First-principles data

formula  space group  method  calculated band-gap energy [eV]
monoclinic Tl₃ScCr₂Se₆  C2/m  HSE06  0.00